Simulation summary

r2SCAN run on 1T-TiSe2, (0001)-plane biaxial strain: +2% finished: density of states within about 0.2 eV of the Fermi energy = 0.212 states/eV per atom, mean Fermi speed = 3.453 10⁵ m/s
PBEsol run on HfN in Fm-3m, cubic, in the unit cell of NbN finished: density of states within about 0.2 eV of the Fermi energy = 0.274 states/eV per atom, mean Fermi speed = 11.74 10⁵ m/s
GFN1-xTB (tight binding) run on NbMo2S3Se3 in P3m1, trigonal (remark: doubtful: it relaxed to a cell whose proportions differ from the given one's by over 8%) finished: density of states within about 0.2 eV of the Fermi energy = 0.562 states/eV per atom
LAK run on CaMnIrP2 in I-4m2 finished: density of states within about 0.2 eV of the Fermi energy = 0.406 states/eV per atom
PBE run on LaYRu4Sb4 in C2/m, +0.75% uniaxial strain along [001] finished: density of states within about 0.2 eV of the Fermi energy = 0.477 states/eV per atom, total energy per atom referenced to zero strain = 0.363 meV per atom, uniaxial tensile stress (negative in compression) = 0.776 GPa
rSCAN run on B1 HgTe, rock-salt (B1) input geometry finished: density of states within about 0.2 eV of the Fermi energy = 0.537 states/eV per atom, mean Fermi speed = 7.982 10⁵ m/s
PBEsol run on PtNiCu2Al4 in Pmmm, orthorhombic finished: density of states within about 0.2 eV of the Fermi energy = 0.240 states/eV per atom
optB88-vdW run on Al2Te3, freestanding sheet finished: density of states within about 0.2 eV of the Fermi energy = 0.232 states/eV per atom
r2SCAN run on PtPdSi2 in Pmc21 finished: density of states within about 0.2 eV of the Fermi energy = 0.234 states/eV per atom
r2SCAN run on LuReNiAl in F-43m, cubic, (001)-plane biaxial strain: +3.6% finished: density of states within about 0.2 eV of the Fermi energy = 0.790 states/eV per atom
r²SCAN+rVV10 run on GeTe in P63/mmc, hexagonal finished: density of states within about 0.2 eV of the Fermi energy = 0.141 states/eV per atom, ΔE (vs. R3m phase) = 90.36 meV per atom
revPBE+D3(BJ) run on LuGaGe in Imma, orthorhombic, in the unit cell of LuGaSn finished: density of states within about 0.2 eV of the Fermi energy = 0.541 states/eV per atom
PBEsol run on Co2NiZn in P4/mmm, tetragonal finished: density of states within about 0.2 eV of the Fermi energy = 1.271 states/eV per atom, mean Fermi speed = 2.369 10⁵ m/s, spin polarization ratio near the Fermi energy = -70.42 %, highest spin moment of any atom = 1.452 Bohr magnetons
WC run on α-WSi2, (100)-plane biaxial strain: -0.5% finished: density of states within about 0.2 eV of the Fermi energy = 0.082 states/eV per atom
PBEsol run on MnFeAsCl in P3m1, at 4 GPa (remark: doubtful) finished: density of states within about 0.2 eV of the Fermi energy = 0.511 states/eV per atom, spin polarization ratio near the Fermi energy = 8.24 %
WC run on SnSiTe, freestanding sheet finished: density of states within about 0.2 eV of the Fermi energy = 0.429 states/eV per atom